First-principles data

SevenNet-l3i5 (machine-learned potential) gives HfIn<sub>2</sub>MgO<sub>6</sub> [#146] (-3% uniaxial strain parallel to [11-20]) a lowest optical phonon frequency at Γ (imaginary shown as negative) of 115.5 cm^-1.

DFT-PBEsol gives NbTa<sub>2</sub>C<sub>2</sub>Si [#107] a product of resistivity and electron mean free path in the ab plane of 19.73 10⁻¹⁶ Ω m², a ρλ along the c-axis of 490.6 10⁻¹⁶ Ω m², a Poisson's ratio (Voigt–Reuss–Hill average) of 0.284, a longitudinal sound velocity v<sub>l</sub> (polycrystalline) of 5.870 km s⁻¹, an isotropic aggregate V<sub>S</sub> of 3.224 km s⁻¹ and a Θ<sub>D</sub> (elastic) of 445.8 K.

DFT (r2SCAN) gives K<sub>6</sub>O<sub>2</sub>S [#162] (pressure: 1.5 GPa) a lowest optical phonon frequency at Γ (imaginary shown as negative) of -35.91 cm^-1.

DFT (r2SCAN) gives TaRuRhGa [F-43m] (on the lattice of ZrRuRhGa) an average DOS within approximately ±0.2 eV of the Fermi level of 0.952 states/eV per atom and an average band velocity magnitude at E<sub>F</sub> of 2.341 10⁵ m/s.

rev-vdW-DF2 gives Hf<sub>2</sub>TeSe [#74] an average DOS within approximately ±0.4 eV of the Fermi level of 0.633 states/eV per atom.

DFT-PBEsol predicts that SnZnSe [#156] has an average DOS within approximately ±0.2 eV of the Fermi level of 0.345 states/eV per atom, an average band velocity magnitude at E<sub>F</sub> of 8.363 10⁵ m/s, a Hill shear modulus of 26.23 GPa, an E<sub>VRH</sub> of 68.43 GPa, a C11 of 93.35 GPa and a C12 of 29.95 GPa.

PBEsol+SOC predicts that CoNdSi<sub>3</sub> [#107] has a calculated E<sub>g</sub> of 0.00 eV.

hybrid DFT (HSE06) gives Mg<sub>2</sub>Ge<sub>2</sub>P<sub>3</sub>As [#5] a mean atomic volume of 22.7 A^3/atom.

DFT-PBEsol gives Au<sub>4</sub>PtBa [#65] a lowest optical phonon frequency at Γ (imaginary shown as negative) of 48.60 cm^-1.

HISS predicts that Ta<sub>4</sub>Ti [#166] has a calculated E<sub>g</sub> of 0.00 eV.

DFT (r2SCAN) gives NiNbMo [#46] an electron-phonon coupling constant λ of 0.715 and an electron mean free path at 300 K of 2.187 nm.

DFT-PBEsol predicts that SnPd<sub>2</sub>Ba [#166] (remark: without LO-TO splitting) has a top zone-centre optical mode of 190 cm^-1.